Computed values

a free-standing (100) film of 8 cation layers cut from tetragonal (P42/nmc) Hf0.5Zr0.5O2, indexed on a 3.6 × 3.6 × 5.2 Å cell, Hf and Zr in alternate planes, with 1 HCl taken up on each face per 37 Å² cell by r²SCAN+rVV10 (remark: not checked against measurements) -> expansion (+) or contraction (−) of the 1–2 cation layer spacing relative to bulk (numbering starts at the outermost layer, both faces averaged) -18.9 %, expansion (+) or contraction (−) of the 2–3 cation layer spacing relative to bulk (numbering starts at the outermost layer, both faces averaged) 13.8 %, expansion (+) or contraction (−) of the 3–4 cation layer spacing relative to bulk (numbering starts at the outermost layer, both faces averaged) -8.1 %, expansion (+) or contraction (−) of the 4–5 cation layer spacing relative to bulk (numbering starts at the outermost layer, both faces averaged) 7.6 %
a free-standing (110) film of 4 cation layers cut from rutile (P42/mnm) GeO2, 2×1 cell, with 2 HF taken up on each face per 36 Å² cell by r²SCAN+rVV10 (remark: not checked against measurements) -> expansion (+) or contraction (−) of the 1–2 cation layer spacing relative to bulk (numbering starts at the outermost layer, both faces averaged) 0.0 %, expansion (+) or contraction (−) of the 2–3 cation layer spacing relative to bulk (numbering starts at the outermost layer, both faces averaged) -0.1 %
free-standing wurtzite (P6_3mc) GaN(0001) slab with 6 cation layers, 2×2 surface unit cell (35 Å²) with 1 each of NH₂⁻ and H⁺ adsorbed on the positive and negative sides, respectively by r²SCAN+rVV10 (remark: not checked against measurements; without spin, though a triplet is lower in r2SCAN+rVV10; it may have no barrier to the lower form; only metastable) -> percentage change from bulk in the separation of cation layers 1 and 2 (labelled from the positively polarised face) 0.2 %, percentage change from bulk in the separation of cation layers 2 and 3 (labelled from the positively polarised face) -0.3 %, percentage change from bulk in the separation of cation layers 3 and 4 (labelled from the positively polarised face) -0.5 %, percentage change from bulk in the separation of cation layers 4 and 5 (labelled from the positively polarised face) -0.3 %, percentage change from bulk in the separation of cation layers 5 and 6 (labelled from the positively polarised face) 0.2 %